At the BEEF-vdW on rev-vdW-DF2 geometries level, an ordered monolayer of the alkene C6H12 (C-H* + R-CH=CH2 → C-CH2CH2R*, R = butyl) on diamond(111), with one H on each top C atom (5.21 molecules per nm², 2 per cell) (remark: not checked against measurements) shows a reaction energy per molecule relative to the uncoated surface and gas-phase molecules (negative = favorable) of -0.18 eV. At the binary-encounter-Bethe (BEB) theory on G0W0 levels//ωB97X-D3(BJ) level, gaseous Nb(CF3)Cl4 (name: tetrachloro(trifluoromethyl)niobium) (remark: not checked against measurements) shows a total EI cross section (12 eV) of 0.0922 Å², a total EI cross section (15 eV) of 1.99 Å², a total EI cross section (20 eV) of 6.80 Å², a total EI cross section (30 eV) of 13.9 Å², a total EI cross section (50 eV) of 20.2 Å² and a total EI cross section (70 eV) of 21.9 Å².